Calculated properties

Compound, Space group, Theory, Shear modulus [GPa], Young's modulus E [GPa]
tetragonal Ga₄GeSb₂Te, I4̄2m, r2SCAN+rVV10, 34, 85
monoclinic KHgSbS₃, C2/c, DFT (r2SCAN), 9, 23
Ba2ZnUO6, Fm-3m, r2SCAN+U, 50, 133
monoclinic Rh-Hg-Tl compound RhHgTl₃, C2/m, r2SCAN+rVV10, 13, 35